Computed values

PBEsol predicts that Ag2SnS2Te (Cmc21) (remark: without LO-TO splitting) has a highest optical phonon frequency at Γ of 340 cm⁻¹.